Computed values

* S at the (21$\bar{3}$1) TB in hcp Ru, solute concentration at the boundary of 1 atom/0.93 nm²: DFT (r2SCAN) (remark: not checked against measurements; the host has moments that may be an artifact) free-surface segregation energy from a substitutional site in bulk Ru (negative if bound) (solute left where the cleavage finds it) -4.92 eV